DFT results

| formula | case | theory | remark | thermochemical reaction threshold ΔE(0 K) [eV] |
|---|---|---|---|---|
| gas-phase dissociative ionization e⁻ + GaCl(OEt) → GaCl + OEt⁺ (rearranged) + 2 e⁻ | - | CCSD(T)//ωB97X-D3(BJ) | not checked against measurements | 7.83 |
| gas-phase dissociative electron attachment e⁻ + iPrCp → C5H4⁻ (SMILES [C]1C=CC=C1) + iPr | parent molecule: isopropylcyclopentadienyl radical | PBE0-D3(BJ)//ωB97X-D3(BJ) | not checked against measurements | 2.54 |
| the gas-phase dissociative ionization e⁻ + Cu(OiPr) → Cu + OiPr⁺ (rearranged) + 2 e⁻ | - | CCSD(T)//ωB97X-D3(BJ) | not checked against measurements | 8.56 |
| the gas-phase dissociative ionization e⁻ + Se(NH2)(NEtMe) → Se(NEtMe)⁺ + NH2 + 2 e⁻ | - | PBE0-D3(BJ)//ωB97X-D3(BJ) | not checked against measurements | 9.77 |